Calculated properties

According to PBEsol ΔSCF on r2SCAN+rVV10 geometries, a surface O atom (bonded to H and 2 Hf; accepting an H bond from O, donating an H bond to O; 0.2 Å below the adsorbate-free surface's top heavy atom) beside reacted hexafluoroacetylacetone (enol) (split into C5HF6O2 (on Hf) and H (on O)) on hydroxylated monoclinic HfO2(001), with 7.6 bridging OH per nm² (coverage 0.95 per nm²) (remark: its lab check passed, but had no case like this; other products may be lower) has an O 1s binding energy (referenced to the vacuum level of the adsorbate-free surface, calibrated to one measured line) of 536.54 eV and an O 1s binding energy shift relative to the substrate peak of 1.13 eV.

At the r2SCAN meta-GGA level, an O atom (bonded to 1 In and 2 Ga; 1.92 Å from the defect) at interstitial H (charge -1; as a hydroxyl; nearest metals Ga at 2.3 Å, Ga at 2.4 Å, In at 2.5 Å, Ga at 2.6 Å and In at 2.9 Å) in amorphous In-Ga-Zn oxide (In:Ga:Zn = 1:2:1) (remark: not checked against measurements; a learned potential made the glass; metals trap two of the electrons, and in HSE06 such forms are almost never as stable as charge +1; includes a lasting rearrangement of the glass; without the cell's charged background, about 0.2 eV higher per unit of positive charge; with the core hole its sign may differ) shows a ΔEB(O 1s, initial state) with respect to the pristine-film O average of -0.25 eV and an initial-state contribution to the O 1s binding energy shift, referenced to the same atom with no defect present of -0.53 eV.

At the rev-vdW-DF2 level, the band of the Si-C stretch of CH3 bonded to Si (mixed with the wag of SiH2 bonded to C and Ge; one mode per cell) at the reacting site after the step SiH3CH3(g) → SiH2CH3* + H* (at the two atoms of one dimer (bare Ge and bare Ge)) on clean Ge(001)-2×1 (2.6 nm² cell) (remark: the product may have lower forms) shows an average length of the stretching bonds of 1.884 angstrom.

At the LAK on r2SCAN geometries level, SiC (polytype 4H, P63mc) with 7.6×10²⁰ cm⁻³ of Tl impurities at 1.56% occupancy of the C sublattice (dopants: neutral and periodic, site: hexagonal, neighbors: 4 Si, lattice: undoped r2SCAN, site symmetry: 3m, SOC: off) (remark: not checked against measurements; another form is close in energy, and other methods may prefer it) shows an atom-projected weight of Tl at the conduction band edge EC of 2.6 % and a CBM spin splitting (minority − majority) of 0.012 eV.